r2SCAN meta-GGA predicts that Al3PdCa2 (R-3m) has a principal EFG component Vzz at the Ca site of 0.13 ×10²¹ V/m², an asymmetry parameter η of the Ca EFG tensor of 0.00, an absolute value of eQV_zz/h at the calcium nucleus of 0.127 MHz, a highest Ca NQR frequency of 0.027 MHz, a principal EFG component Vzz at the Pd site of -0.16 ×10²¹ V/m² and an asymmetry parameter η of the Pd EFG tensor of 0.00.
r2SCAN meta-GGA gives tantalum hemicarbide (Ta2C) (P-31m) a Ta–C nearest-neighbor distance of 2.18 Å.